wurtzite GaN (P6$_{3}$mc), pair made of a B atom occupying a Ga lattice site and a Mn atom occupying a Ga lattice site (B$_{\mathrm{Ga}}$–Mn$_{\mathrm{Ga}}$), charge -1, spin 5/2, about C1 symmetry, nucleus: Ga with 4 N at 1.91 to 1.96 Å, 3.25 Å from the atom with the most spin / r2SCAN on HSE06 geometries (remark: the isotropic part lacks core polarization; in a test radical the isotropic part was over 25% off the all-electron value) / isotropic hf interaction constant a of ⁶⁹Ga: 11.9 MHz / b(⁶⁹Ga) (axial hf term, A∥ = a + 2b): 0.60 MHz